Computed values

clean GaAs(001) with the β2(2×4) reconstruction, neutral Si atom on Ga's site, 2.55 nm² surface cell
functional: HSE06-D3(BJ)//r2SCAN+rVV10
remark: r2SCAN+rVV10 missed its lab check; includes a rearrangement of the surface; the reference has a trapped carrier, so it depends on that one's depth
segregation energy to the 4th atomic layer from the 6th (negative = energetically favored): -0.24 eV

+3.0% biaxially strained clean GaN(10-10), neutral O atom on N's site, 1.40 nm² surface cell
functional: rev-vdW-DF2//r2SCAN+rVV10
remark: r2SCAN+rVV10 missed its lab check; includes a rearrangement of the surface; may include the trapping of the dopant's carrier
segregation energy to the 4th atomic layer from the 6th (negative = energetically favored): 0.06 eV